Calculated properties

HISS gives V_O near the orthorhombic Hf0.5Zr0.5O2(100)/amorphous Al2O3 interface (layer: amorphous Al2O3, distance from interface 1: 4.2 Å, bonded atoms: 3 Al) (remark: one site in one model; not converged with the cell's size; a lower structure may be missing; the same calculation in HSE06 missed its lab check) a trap level Et(+2/0) referenced to EV of orthorhombic Hf0.5Zr0.5O2 of 4.37 eV.

TASK gives a NH-decorated O vacancy near the interface of orthorhombic Hf0.5Zr0.5O2(100) on an amorphous SiO2 layer (within orthorhombic-phase Hf0.5Zr0.5O2 at a distance of 0.3 Å from interface 1) (remark: one site in one model; one charge is only metastable; the passivant doesn't stay bonded at the defect; includes a wider rearrangement of the stack; its depth differs with its charge; the same calculation in HSE06 missed its lab check) a trap level Et(+6/+5) referenced to EV of orthorhombic Hf0.5Zr0.5O2 of -0.11 eV.